diamond cubic Si (space group Fd-3m), pair made of a substitutional tin impurity and a substitutional indium impurity, charge 0, spin 1/2, about C3v symmetry, nucleus: Sn with 3 Si at 2.52 Å and 1 In at 2.80 Å, part of the defect and with the most spin / r2SCAN on HSE06 geometries / net spin within the atom's Voronoi cell 0.232 electrons
monoclinic HfO2, pair made of an oxygen vacancy and yttrium on the hafnium site, charge 0, spin 1/2, on the O site with 3 Hf at a mean 2.08 Å, about C1 symmetry, nucleus: Hf with 7 O at 2.04 to 2.25 Å, 3.38 Å from the atom with the most spin / DD-PBE0 on HSE06 geometries / net spin within the atom's Voronoi cell 0.005 electrons
4H-SiC (space group P63mc), Cu on Si's site, 4H polytype, charge +1, spin 1, on the hexagonal site of Si, about C1 symmetry, nucleus: C with 3 Si at 1.87 to 1.90 Å and 1 Cu at 2.00 Å, 3.3 Å from the atom with the most spin / r2SCAN on HSE06 geometries / net spin within the atom's Voronoi cell 0.233 electrons